DFT results

MgZn3Ge2Si2N8 (P1) by PET-MAD-S 1.6+D3(BJ) (machine-learned potential) → modulus of rigidity (Hill average) 110.0 GPa, Young's modulus (Voigt–Reuss–Hill average) 276.1 GPa, maximum phonon frequency at Γ (simulation cell) 876.6 cm-1, energy relative to the composition-weighted average of Mg2GeSiN4 and Zn2GeSiN4 in their Pc forms 1.220 meV per atom
MnVO4 (Cmmm) by SevenNet-l3i5 (machine-learned potential) → modulus of rigidity (Hill average) 76.89 GPa, Young's modulus (Voigt–Reuss–Hill average) 205.4 GPa, Poisson's ratio (Voigt–Reuss–Hill average) 0.336, longitudinal acoustic velocity (polycrystalline average) 8.150 km s⁻¹, S-wave velocity of the polycrystalline material 4.053 km s⁻¹, ΘD (elastic) 627.6 K
GaAlO3 (R3c) by MACE-MPA-0 (machine-learned potential) → modulus of rigidity (Hill average) 116.4 GPa, Young's modulus (Voigt–Reuss–Hill average) 296.7 GPa, elastic constant C11 408.0 GPa, elastic constant C12 165.6 GPa, elastic constant C13 119.5 GPa, elastic constant C33 360.5 GPa
Cd2Sn2As3P (C2) by PET-OMat-S (machine-learned potential) → modulus of rigidity (Hill average) 23.39 GPa, Young's modulus (Voigt–Reuss–Hill average) 60.33 GPa, maximum phonon frequency at Γ (simulation cell) 301.2 cm-1, energy relative to the composition-weighted average of CdSnAs2 and CdSnP2 in their I-42d forms 2.244 meV per atom, Poisson's ratio (Voigt–Reuss–Hill average) 0.289, longitudinal acoustic velocity (polycrystalline average) 3.899 km s⁻¹
InGaAl2O6 (R3) by DFT (PBE) → modulus of rigidity (Hill average) 101.2 GPa, Young's modulus (Voigt–Reuss–Hill average) 258.1 GPa, maximum phonon frequency at Γ (simulation cell) 671.1 cm-1, energy relative to the composition-weighted average of InAlO3 and GaAlO3 in their R3c forms 15.06 meV per atom, Poisson's ratio (Voigt–Reuss–Hill average) 0.275, longitudinal acoustic velocity (polycrystalline average) 7.662 km s⁻¹
Mg8SiGe3 (Pm-3m) by PET-MAD-S 1.6 (machine-learned potential) → modulus of rigidity (Hill average) 46.80 GPa, Young's modulus (Voigt–Reuss–Hill average) 109.8 GPa, maximum phonon frequency at Γ (simulation cell) 342.6 cm-1, energy relative to the composition-weighted average of Mg2Ge and Mg2Si in their Fm-3m forms -0.205 meV per atom, Poisson's ratio (Voigt–Reuss–Hill average) 0.173, longitudinal acoustic velocity (polycrystalline average) 6.447 km s⁻¹
Ga3In2AsSb4 (Cm) by PET-OMat-S (machine-learned potential) → modulus of rigidity (Hill average) 24.22 GPa, Young's modulus (Voigt–Reuss–Hill average) 61.08 GPa, maximum phonon frequency at Γ (simulation cell) 222.3 cm-1, Poisson's ratio (Voigt–Reuss–Hill average) 0.261, empirical Vickers hardness estimate 3.657 GPa, longitudinal acoustic velocity (polycrystalline average) 3.745 km s⁻¹
TiVSi2 (Immm) by PET-OMat-S (machine-learned potential) → modulus of rigidity (Hill average) 39.39 GPa, Young's modulus (Voigt–Reuss–Hill average) 108.6 GPa, Poisson's ratio (Voigt–Reuss–Hill average) 0.379, longitudinal acoustic velocity (polycrystalline average) 6.582 km s⁻¹, S-wave velocity of the polycrystalline material 2.910 km s⁻¹, ΘD (elastic) 407.4 K